[r²SCAN] SiC (No. 186), 4H polytype, in shear on (10-11) along [-12-10], other stresses relaxed: Si-C bond length (most elongated bond of this type) under a shear strain of 0% = 1.883 angstrom, Si-C bond length (most elongated bond of this type) under a shear strain of 1.4% = 1.888 angstrom, Si-C bond length (most elongated bond of this type) under a shear strain of 3.5% = 1.898 angstrom, Si-C bond length (most elongated bond of this type) under a shear strain of 7% = 1.913 angstrom, Si-C bond length (most elongated bond of this type) under a shear strain of 10.5% = 1.930 angstrom, Si-C bond length (most elongated bond of this type) under a shear strain of 14% = 1.948 angstrom